Computed values

(11-1)-oriented Cu2InAlSe2S2 surface (P1, No. 1) by r²SCAN+rVV10 => surface formation energy 0.65 J/m^2